LiTl₂TiCl₆(101̄0) slab (space group No. 148), 8.0 Å slab | HSE06 | ionization potential: 5.81 eV
WPt₅ (space group No. 155), neutral tungsten antisite on the platinum site (W_Pt) (next to 9 Pt and 3 W), 24-atom host supercell, Pt-rich regime | PBEsol | formation energy: 1.43 eV
YNi₂Ga(101̄0) slab (space group No. 194), 10.6 Å slab | HSE06 (remark: doubtful) | density of states within about 0.2 eV of the Fermi level: 0.564 states/eV per atom
PtPd₄InGe (space group No. 123), neutral indium antisite on the palladium site (In_Pd), cell size N_atoms = 28 | r2SCAN | largest shift of a host atom: 0.171 Å
Ti5Ru4Al (space group P4/mmm), (110) surface, 8.7 Å film | HSE06 | work function: 4.71 eV
Ti₂SnN(112̄0) slab (space group No. 160), 6.1 Å slab | LDA | density of states within about 0.2 eV of the Fermi level: 0.602 states/eV per atom
Y₃RuAu₂(101) slab (space group No. 123), 9.9 Å slab | PBEsol | density of states within about 0.2 eV of the Fermi level: 0.743 states/eV per atom
ZnBr₂(110) slab (space group No. 122), 8.2 Å slab | SOGGA | ionization potential: 6.97 eV